| Formula | Space group | System | Theory | Result |
|---|---|---|---|---|
| Cs3KBr2I2 | R-3m | - | DFT-PBEsol | volume per atom 47.6 Å³ per atom |
| InGa4Sb5 | R3m | (11-20) face, 4.4 Å thin film | DFT-PBEsol | surface energy per unit area 0.43 J m⁻² |
| NiAl3 | P21/m | (010) face, 8.6 Å thin film | DFT-PBEsol | average nearest-neighbor distance 2.442 angstrom; extent of the slab's atomic coordinates along the surface normal 7.287 angstrom; shortest interatomic distance d_min 2.322 angstrom |
| BN | Fmm2 | 2D sheet, 1 layer thick | DFT (LDA) | effective mass of electrons 0.93 m0 |